Calculated properties

Task: estimate the r²SCAN result for HfN$_{2}$Zn (I$\bar{4}$2d, No. 122).
Answer: m$_{h}$* (ab plane) 1.6 m_e and hole mass parallel to the c-axis 1.6 m_e

Task: estimate the r²SCAN+rVV10 result for Na2Pd(OH)6 (P-3).
Answer: m$_{h}$* (ab plane) 6.2 m_e and hole mass parallel to the c-axis 2.3 m_e

Task: estimate the r²SCAN result for K4BiSc3O8 (R-3m).
Answer: m$_{h}$* (ab plane) 1.2 m_e and hole mass parallel to the c-axis 10 m_e

Task: estimate the r²SCAN+rVV10 result for Cu$_{3}$I$_{3}$P$_{4}$S$_{3}$ (Pnma, No. 62).
Answer: a-axis hole effective mass 0.87 m_e, hole effective mass along b 1.3 m_e and hole mass parallel to the c-axis 1.6 m_e